Calculations on RbNaBi2O4 (C2) with r2SCAN shifted to the HSE06 gap yield a zero-frequency electronic refractive index of 1.97, a high-frequency dielectric constant of 3.87, a n at 589 nm of 2.04, a double refraction at long wavelengths of 0.156, a Δn(589 nm) of 0.179 and an Abbe number V_d of 17.